First-principles data

r2SCAN meta-GGA predicts that monoclinic La2Co2Sn2C [C2/m] has a magnitude of e²qQ/h at the Co site of 45.2 MHz, a highest ν_NQR(Co) of 9.63 MHz, a Sn-site Vzz of 15.2 ×10²¹ V/m², an EFG asymmetry parameter η at the Sn site of 0.74, a C-site Vzz of -3.58 ×10²¹ V/m² and an EFG asymmetry parameter η at the C site of 0.12. r2SCAN meta-GGA predicts that Ca2Zn10Al [Pnnm] has a magnitude of e²qQ/h at the Al site of 6.89 MHz and a highest ν_NQR(Al) of 2.06 MHz. r2SCAN meta-GGA gives hexagonal ZrCoC [P-62m] a magnitude of e²qQ/h at the Co site of 2.63 MHz and a highest ν_NQR(Co) of 0.506 MHz. r2SCAN+rVV10 predicts that trigonal FrPbBiCl6 [P312] has a magnitude of e²qQ/h at the Bi site of 3.14 MHz, a highest ν_NQR(Bi) of 0.524 MHz, a Cl-site Vzz of 7.19 ×10²¹ V/m², an EFG asymmetry parameter η at the Cl site of 0.86, a magnitude of e²qQ/h at the Cl site of 14.2 MHz and a highest ν_NQR(Cl) of 7.93 MHz. r2SCAN meta-GGA gives orthorhombic KCu2NbS4 [Ama2] a magnitude of e²qQ/h at the Nb site of 34.3 MHz and a highest ν_NQR(Nb) of 5.71 MHz. r2SCAN meta-GGA predicts that tetragonal Ca2MnNi3Ge4 [P-4m2] has a magnitude of e²qQ/h at the Mn site of 6.39 MHz and a highest ν_NQR(Mn) of 1.73 MHz. r2SCAN meta-GGA predicts that orthorhombic LaNi2GaN [Cmcm] has a magnitude of e²qQ/h at the Ni site of 4.94 MHz, a highest ν_NQR(Ni) of 2.48 MHz, a Ga-site Vzz of 6.83 ×10²¹ V/m², an EFG asymmetry parameter η at the Ga site of 0.24, a magnitude of e²qQ/h at the Ga site of 28.2 MHz and a highest ν_NQR(Ga) of 14.3 MHz. r2SCAN meta-GGA predicts that tetragonal Sc2TiCo5Si2 [P4/mbm] has a magnitude of e²qQ/h at the Ti site of 12.0 MHz, a highest ν_NQR(Ti) of 2.58 MHz, a Si-site Vzz of 0.70 ×10²¹ V/m² and an EFG asymmetry parameter η at the Si site of 0.40. r2SCAN meta-GGA predicts that hexagonal LiMg4Ru2H13 [P63/mmc] has a magnitude of e²qQ/h at the Ru site of 1.69 MHz and a highest ν_NQR(Ru) of 0.508 MHz. r2SCAN+rVV10 predicts that triclinic PuSe2IBr [P-1] has a magnitude of e²qQ/h at the Br site of 63.6 MHz and a highest ν_NQR(Br) of 35.4 MHz. r2SCAN meta-GGA gives tetragonal ScTiSb [P4/nmm] a magnitude of e²qQ/h at the Ti site of 8.61 MHz, a highest ν_NQR(Ti) of 1.84 MHz, a Sb-site Vzz of 0.84 ×10²¹ V/m², an EFG asymmetry parameter η at the Sb site of 0.65, a magnitude of e²qQ/h at the Sb site of 11.0 MHz and a highest ν_NQR(Sb) of 3.07 MHz. r2SCAN meta-GGA gives hexagonal SrPd2Zn3 [P6/mmm] a magnitude of e²qQ/h at the Pd site of 19.0 MHz, a highest ν_NQR(Pd) of 5.70 MHz, a Zn-site Vzz of 7.15 ×10²¹ V/m², an EFG asymmetry parameter η at the Zn site of 0.51, a magnitude of e²qQ/h at the Zn site of 21.1 MHz and a highest ν_NQR(Zn) of 6.04 MHz. r2SCAN meta-GGA gives tetragonal CaCo4Si6 [I-42m] a magnitude of e²qQ/h at the Co site of 41.2 MHz and a highest ν_NQR(Co) of 8.36 MHz. r2SCAN meta-GGA gives orthorhombic HfNi5B2 [Immm] a magnitude of e²qQ/h at the B site of 0.532 MHz and a highest ν_NQR(B) of 0.272 MHz. r2SCAN+rVV10 predicts that CsCu2Br2Cl [Cmcm] has a magnitude of e²qQ/h at the Cu site of 10.7 MHz, a highest ν_NQR(Cu) of 5.53 MHz, a Br-site Vzz of 15.8 ×10²¹ V/m², an EFG asymmetry parameter η at the Br site of 0.82, a magnitude of e²qQ/h at the Br site of 118 MHz and a highest ν_NQR(Br) of 65.1 MHz. r2SCAN meta-GGA predicts that GaNbO4 [C2/m] has a magnitude of e²qQ/h at the Nb site of 23.3 MHz and a highest ν_NQR(Nb) of 3.82 MHz.